First-principles data

Crystal	Symmetry	Method	Remark	Result
Ti₄AuInN₂	P6̄m2	PET-OMat-S (machine-learned potential)	-	shear modulus (Hill average) 79.98 GPa; Young's modulus (Hill average) 202.8 GPa; elastic constant C11 248.6 GPa; elastic constant C12 77.84 GPa; elastic constant C13 99.93 GPa; elastic constant C33 260.3 GPa
Zr₃Ti₃Al₂Si	P6̄2m	PET-OMAD-S (machine-learned potential)	-	shear modulus (Hill average) 43.59 GPa; Young's modulus (Hill average) 114.7 GPa; elastic constant C11 169.7 GPa; elastic constant C12 59.98 GPa; elastic constant C13 93.18 GPa; elastic constant C33 108.6 GPa
VWIrCu	Pmmm	PET-OMat-S (machine-learned potential)	-	shear modulus (Hill average) 114.0 GPa; Young's modulus (Hill average) 295.5 GPa; Poisson's ratio (Hill average) 0.296; longitudinal speed of sound in a polycrystal 5.174 km/s; transverse speed of sound in a polycrystal 2.787 km/s; elastic Debye temperature 385.5 K
Fr₂RbH₃	I4/mmm	PET-MAD-S 1.6 (machine-learned potential)	-	shear modulus (Hill average) 7.58 GPa; Young's modulus (Hill average) 19.11 GPa; elastic constant C11 22.69 GPa; elastic constant C12 9.15 GPa; elastic constant C13 8.16 GPa; elastic constant C33 23.36 GPa
RbLi₂Bi	R3̄m	WC	-	shear modulus (Hill average) 11.50 GPa; Young's modulus (Hill average) 27.45 GPa; elastic constant C11 54.45 GPa; elastic constant C12 8.09 GPa; elastic constant C13 1.17 GPa
Rb₂NaAuO	P4/mmm	PBEsol	-	shear modulus (Hill average) 12.74 GPa; Young's modulus (Hill average) 31.96 GPa; elastic constant C11 43.97 GPa; elastic constant C12 6.31 GPa; elastic constant C13 10.45 GPa
SrMg₂Bi₂	P3̄m1	PET-OMAD-S (machine-learned potential)	-	shear modulus (Hill average) 22.03 GPa; Young's modulus (Hill average) 55.29 GPa; elastic constant C11 69.97 GPa; elastic constant C12 25.22 GPa; elastic constant C13 23.34 GPa; elastic constant C33 56.32 GPa
Mg₃HgS₄	P4̄3m	PBEsol	-	shear modulus (Hill average) 17.45 GPa; Young's modulus (Hill average) 47.61 GPa; elastic constant C11 71.28 GPa; elastic constant C12 52.27 GPa; elastic constant C44 26.17 GPa
CsVTe₃	C222₁	PET-OMat-S (machine-learned potential)	-	shear modulus (Hill average) 7.84 GPa; Young's modulus (Hill average) 19.59 GPa; Poisson's ratio (Hill average) 0.249; longitudinal speed of sound in a polycrystal 2.153 km/s; transverse speed of sound in a polycrystal 1.244 km/s; elastic Debye temperature 123.2 K
BaSr2Ca3Si2Cl4	C2	PBEsol	doubtful: it relaxed to a cell whose proportions differ from the given one's by over 8%	shear modulus (Hill average) 15.88 GPa; Young's modulus (Hill average) 39.58 GPa; highest zone-centre vibration of the computed cell 281.1 cm⁻¹; energy of mixing from Ba2SrSiCl2 and SrCa2SiCl2 in the Immm structure 9.035 meV/atom; Poisson's ratio (Hill average) 0.246; longitudinal speed of sound in a polycrystal 3.925 km/s
TiCoCuAl	Pmm2	EAM (force field)	doubtful: it relaxed to a cell whose proportions differ from the given one's by over 8%	shear modulus (Hill average) 31.94 GPa; Young's modulus (Hill average) 86.80 GPa; Poisson's ratio (Hill average) 0.359; longitudinal speed of sound in a polycrystal 5.026 km/s; transverse speed of sound in a polycrystal 2.359 km/s; elastic Debye temperature 325.9 K
LiRuBr₆	R3̄	PBEsol	not the ground state; doubtful	shear modulus (Hill average) 12.64 GPa; Young's modulus (Hill average) 32.54 GPa; elastic constant C11 43.08 GPa; elastic constant C12 16.67 GPa; elastic constant C13 15.78 GPa; elastic constant C33 47.30 GPa
CaZn₃O₄	Amm2	PBEsol	-	shear modulus (Hill average) 23.84 GPa; Young's modulus (Hill average) 66.74 GPa; Poisson's ratio (Hill average) 0.400; longitudinal speed of sound in a polycrystal 5.562 km/s; transverse speed of sound in a polycrystal 2.274 km/s
Y₄AsBi₃	Cmmm	PET-MAD-S 1.6 (machine-learned potential)	-	shear modulus (Hill average) 33.12 GPa; Young's modulus (Hill average) 82.63 GPa; highest zone-centre vibration of the computed cell 168.2 cm⁻¹; Poisson's ratio (Hill average) 0.247; longitudinal speed of sound in a polycrystal 3.657 km/s; transverse speed of sound in a polycrystal 2.118 km/s
Al₇PSb₆	I4̄m2	SevenNet-0 (machine-learned potential)	-	shear modulus (Hill average) 19.85 GPa; Young's modulus (Hill average) 53.07 GPa; elastic constant C11 83.35 GPa; elastic constant C12 34.44 GPa; elastic constant C13 43.85 GPa; elastic constant C33 76.09 GPa
Ni3RhAl6	Amm2	MACE-MPA-0 (machine-learned potential)	-	shear modulus (Hill average) 39.13 GPa; Young's modulus (Hill average) 108.3 GPa; highest zone-centre vibration of the computed cell 386.9 cm⁻¹; energy of mixing from Ni2Al3 and Rh2Al3 in the I4/mmm structure 11.22 meV/atom; Poisson's ratio (Hill average) 0.384; longitudinal speed of sound in a polycrystal 6.076 km/s
In₂AlAs₂Sb	Imm2	PET-OMat-S (machine-learned potential)	-	shear modulus (Hill average) 25.90 GPa; Young's modulus (Hill average) 65.97 GPa; Poisson's ratio (Hill average) 0.273; Vickers hardness (empirical estimate) 3.911 GPa; longitudinal speed of sound in a polycrystal 4.106 km/s; transverse speed of sound in a polycrystal 2.294 km/s
ZrTiPd	P4/mmm	SevenNet-l3i5 (machine-learned potential)	-	shear modulus (Hill average) 31.96 GPa; Young's modulus (Hill average) 88.85 GPa; elastic constant C11 173.1 GPa; elastic constant C12 119.7 GPa; elastic constant C13 119.7 GPa; elastic constant C33 152.4 GPa
MgCd₅S₂Te₄	P3m1	PET-OMAD-S (machine-learned potential)	-	shear modulus (Hill average) 13.78 GPa; Young's modulus (Hill average) 37.37 GPa; elastic constant C11 61.24 GPa; elastic constant C12 34.97 GPa; elastic constant C13 30.99 GPa; elastic constant C33 72.84 GPa
ZrTiAu	I4mm	EAM (force field)	doubtful: it relaxed to a cell whose proportions differ from the given one's by over 8%	shear modulus (Hill average) 25.33 GPa; Young's modulus (Hill average) 70.79 GPa; elastic constant C11 162.6 GPa; elastic constant C12 79.46 GPa; elastic constant C13 107.8 GPa; elastic constant C33 121.2 GPa
Al3GaP2AsSb	Pmm2	HISS	-	shear modulus (Hill average) 48.54 GPa; Young's modulus (Hill average) 121.3 GPa; highest zone-centre vibration of the computed cell 420.6 cm⁻¹; energy of mixing from Ga4P2AsSb and Al4P2AsSb in the Pmm2 structure 11.63 meV/atom; Poisson's ratio (Hill average) 0.250; Vickers hardness (empirical estimate) 7.329 GPa
BeMgZn2S4	P-42m	PET-OMat-S+D3(BJ) (machine-learned potential)	-	shear modulus (Hill average) 33.11 GPa; Young's modulus (Hill average) 86.76 GPa; highest zone-centre vibration of the computed cell 510.0 cm⁻¹; energy of mixing from BeZn3S4 and BeMg3S4 in the P-43m structure 7.407 meV/atom; Poisson's ratio (Hill average) 0.310; longitudinal speed of sound in a polycrystal 6.072 km/s
NbPdSi	P6̄2m	MACE-MPA-0 (machine-learned potential)	-	shear modulus (Hill average) 76.22 GPa; Young's modulus (Hill average) 202.1 GPa; elastic constant C11 264.0 GPa; elastic constant C12 136.1 GPa; elastic constant C13 171.6 GPa; elastic constant C33 254.9 GPa
Sr₂PtSe	P4/mmm	PBEsol	-	shear modulus (Hill average) 25.18 GPa; Young's modulus (Hill average) 64.16 GPa; elastic constant C11 78.73 GPa; elastic constant C12 47.39 GPa; elastic constant C13 16.12 GPa